Computed values

Q: What does HISS give for C_O defect near the interface between amorphous HfO2 and the amorphous InGa3Zn2O8 beneath it (z = 0.1 Å into amorphous HfO2, with z = 0 at interface 1) (remark: one site in one model; shallow levels aren't counted; includes a wider rearrangement of the stack)?
A: The q for E_VBM ≤ EF ≤ E_CBM in a-InGa3Zn2O8 is 6 e.